First-principles data

We ran PBEsol on tetragonal Y₄Ir₃Au (P4/mmm, tetragonal) (+3% uniaxial strain along [100], other dimensions held) (remark: doubtful) and found that its average DOS within approximately ±0.2 eV of the Fermi level is 0.476 states/eV per atom.
When rhombohedral Y₄Ag₂ZnGa (R-3m, rhombohedral) is calculated with PBEsol, the average DOS within approximately ±0.2 eV of the Fermi level is 0.925 states/eV per atom.
We ran r2SCAN on orthorhombic Mg₃In₂Pb₃ (Immm, orthorhombic) and found that its average DOS within approximately ±0.2 eV of the Fermi level is 0.406 states/eV per atom.
When monoclinic Ti₂W₅ (C2/m, monoclinic) (+1.6% uniaxial strain along [010]) is calculated with PBEsol, the average DOS within approximately ±0.2 eV of the Fermi level is 0.789 states/eV per atom, the E(ε) − E(0) is 3.611 meV/atom and the uniaxial stress (+ tensile, − compressive) is 4.781 GPa.
When CuAl2-type Cr₂B (+2% uniaxial strain along [001]) is calculated with revTPSS, the average DOS within approximately ±0.2 eV of the Fermi level is 0.813 states/eV per atom, the E(ε) − E(0) is 4.553 meV/atom and the uniaxial stress (+ tensile, − compressive) is 8.033 GPa.
When tetragonal CrCu₄Rh₂Pd (P-4m2, tetragonal) is calculated with vdW-DF, the average DOS within approximately ±0.2 eV of the Fermi level is 0.747 states/eV per atom, the DOS spin polarization near E_F is 39.66 % and the largest local spin magnetic moment μ_spin is 2.099 μ_B.
We ran PBEsol on tetragonal Mg₂Co₂Sn (P4/mbm, tetragonal) and found that its average DOS within approximately ±0.2 eV of the Fermi level is 0.654 states/eV per atom, its DOS spin polarization near E_F is 20.64 %, its shear modulus (VRH average) is 39.54 GPa, its Hill-averaged Young's modulus is 104.3 GPa, its stiffness matrix element C11 is 165.2 GPa and its stiffness matrix element C12 is 109.4 GPa.
When orthorhombic Sc₂Pt₂Al (Immm, orthorhombic) is calculated with OFR2, the average DOS within approximately ±0.2 eV of the Fermi level is 0.641 states/eV per atom.
We ran r2SCAN on orthorhombic HfWTi₂Si₄ (Pmm2, orthorhombic) (at 3 GPa) and found that its average DOS within approximately ±0.2 eV of the Fermi level is 0.420 states/eV per atom.
We ran r2SCAN on tetragonal Mn₂Cu₂N (P4/mmm, tetragonal) and found that its average DOS within approximately ±0.2 eV of the Fermi level is 0.521 states/eV per atom, its DOS spin polarization near E_F is -67.81 % and its largest local spin magnetic moment μ_spin is 3.886 μ_B.
We ran PBEsol on rhombohedral Ag₃Co₃Al (R3m, rhombohedral) and found that its average DOS within approximately ±0.2 eV of the Fermi level is 1.003 states/eV per atom, its DOS spin polarization near E_F is -55.92 % and its largest local spin magnetic moment μ_spin is 1.754 μ_B.
We ran r2SCAN on tetragonal Fe₃Pt₂Pd₃ (P-4m2, tetragonal) and found that its average DOS within approximately ±0.2 eV of the Fermi level is 0.707 states/eV per atom, its DOS spin polarization near E_F is -55.84 % and its largest local spin magnetic moment μ_spin is 3.321 μ_B.
We ran LDA on trigonal ordered Zr₀.₅Ti₀.₅SeTe (P3m1, trigonal) (at 1.5 GPa) and found that its average DOS within approximately ±0.2 eV of the Fermi level is 0.365 states/eV per atom.
When orthorhombic TaWCo₆ (Pmm2, orthorhombic) (+1% biaxial strain in the (001) plane) is calculated with HSE06, the average DOS within approximately ±0.2 eV of the Fermi level is 0.424 states/eV per atom, the DOS spin polarization near E_F is -4.43 % and the largest local spin magnetic moment μ_spin is 1.666 μ_B.
We ran r2SCAN on orthorhombic PdAu₅Zn₄ (Cmmm, orthorhombic) (on the lattice of PdAu5Cu4) and found that its average DOS within approximately ±0.2 eV of the Fermi level is 0.274 states/eV per atom.
When orthorhombic Ru₄Al₅Ge (Cmmm, orthorhombic) is calculated with rMS-RPBEl, the average DOS within approximately ±0.2 eV of the Fermi level is 0.207 states/eV per atom.
We ran r²SCAN+D4 on monoclinic ordered Zn₄Al₀.₅Ga₀.₅ (C2/m, monoclinic) (-1% biaxial strain in the (001) plane) and found that its average DOS within approximately ±0.2 eV of the Fermi level is 0.272 states/eV per atom and its direction-averaged in-plane stress σ_ip (positive for tension) is -1.391 GPa.
We ran r2SCAN on orthorhombic ordered In₀.₈Ga₀.₂As₀.₆Sb₀.₄ (Imm2, orthorhombic) (+1.5% biaxial strain in the (010) plane) and found that its average DOS within approximately ±0.2 eV of the Fermi level is 0.526 states/eV per atom, its E(ε) − E(0) is 4.719 meV/atom and its direction-averaged in-plane stress σ_ip (positive for tension) is 1.958 GPa.
When cubic TiRhCoCu (F-43m, cubic) is calculated with LDA, the average DOS within approximately ±0.2 eV of the Fermi level is 1.282 states/eV per atom, the average band velocity magnitude at E_F is 1.943 10⁵ m/s, the DOS spin polarization near E_F is -10.95 % and the largest local spin magnetic moment μ_spin is 0.161 μ_B.
When 6R-TaSe₂ (+1% biaxial strain in the (0001) plane, other dimensions held) is calculated with HSEsol, the average DOS within approximately ±0.2 eV of the Fermi level is 0.496 states/eV per atom.
We ran HSE03 on hexagonal Ir₂B₃ (P6₃/mmc, hexagonal) and found that its average DOS within approximately ±0.2 eV of the Fermi level is 0.193 states/eV per atom, its shear modulus (VRH average) is 120.6 GPa, its Hill-averaged Young's modulus is 320.7 GPa, its stiffness matrix element C11 is 393.2 GPa, its stiffness matrix element C12 is 244.2 GPa and its stiffness matrix element C13 is 200.0 GPa.
When D022 TaPd3 (I4/mmm) (+1% biaxial strain in the (110) plane) is calculated with MS-PBEl, the average DOS within approximately ±0.2 eV of the Fermi level is 0.343 states/eV per atom and the average band velocity magnitude at E_F is 5.411 10⁵ m/s.
When Ni2AgCu5 (Pmm2) (-3% uniaxial strain along [100]) is calculated with PBEsol, the average DOS within approximately ±0.2 eV of the Fermi level is 0.508 states/eV per atom, the E(ε) − E(0) is 6.171 meV/atom and the uniaxial stress (+ tensile, − compressive) is -5.931 GPa.
We ran r2SCAN on trigonal NiAuAgIn₂ (P3m1, trigonal) (-3% uniaxial strain along [11-20], other dimensions held) and found that its average DOS within approximately ±0.2 eV of the Fermi level is 0.443 states/eV per atom, its E(ε) − E(0) is 7.561 meV/atom and its uniaxial stress (+ tensile, − compressive) is -4.224 GPa.